First-principles data

bare TiN(100) vs. a-SiO₂, σ(OH) = 4.1 nm⁻², initial uptake of MoCl5 with no inhibitor, gas-phase precursor at a pressure of 10 Pa by transition-state theory on r²SCAN+rVV10 (no better than guessing on published processes) (remark: this method missed its lab check on sticking probabilities; first steps on ideal surfaces, not a film's selectivity; one patch of a glass that a learned potential made; the slab has a lower form; this approach missed its lab check on selectivity; uptake on SiO2 may be too low; uptake on TiN(100) may be too high) => log₁₀(r(TiN(100))/r(SiO₂)), T = 250 °C 1.0, log₁₀(r(TiN(100))/r(SiO₂)), T = 400 °C 1.8, log₁₀(r(TiN(100))/r(SiO₂)), T = 550 °C 2.2